Formula & Symmetry & Method & Remark & Result \\
\hline
LuSc3Sn3 & R3c & r2SCAN meta-GGA & - & average volume per atom 24.6 Å³ per atom \\
PtGeS & No. 31 & r2SCAN, of the electrons alone, at long wavelengths & - & index of refraction 3.986; optical birefringence 0.237 \\
Ba4BeO3Te2 & No. 194 & r2SCAN meta-GGA & - & ρ 4.83 g cm⁻³; cohesive energy of the solid 5.03 eV/atom \\
DyMg5CuAg3 & R3m & r2SCAN meta-GGA & - & average volume per atom 19.3 Å³ per atom \\
3R-NbS2 & - & r2SCAN+rVV10 & - & average volume per atom 19.7 Å³ per atom \\
ScGe2F7 & C2 & HSE06 hybrid DFT & - & theoretical energy band gap 5.72 eV \\
Sc2IrH2 & I4/mmm & phonons alone in PBEsol, at 300 K & - & electron MFP at 300 K 18.6 nm \\
ullmannite-type PdSbS & No. 198 & r2SCAN meta-GGA & - & average volume per atom 20.3 Å³ per atom \\
Rb2W4O13 & No. 1 & r2SCAN meta-GGA & without LO-TO splitting & maximum zone-center phonon frequency (no LO-TO splitting) 994 cm^-1 \\
PdIn2Te3 & No. 164 & r2SCAN meta-GGA & - & r2SCAN logarithmically averaged phonon energy ħω_log 9.3 meV; clean-limit London penetration depth (r2SCAN) 57 nm; ξ_0 (clean limit, r2SCAN) 126 nm; relative spread of the superconducting gap Δ_k across the Fermi surface in r2SCAN 56 %; r2SCAN product λ⟨ω²⟩ of EPC constant and mean square phonon frequency 86 meV² \\
SrYbRh4 & No. 216 & r2SCAN meta-GGA & the magnetic order is undecided & largest atomic magnetic moment 0.36 Bohr magnetons; magnetization 0.00 T; magnitude of the spin polarisation of the Fermi-level density of states 0.0 %; energy advantage of parallel spin alignment over the best alternative arrangement -0.6 meV per magnetic atom \\
NaGeBrF2 & No. 11 & r2SCAN+rVV10 & - & heat of formation -2.05 eV/atom \\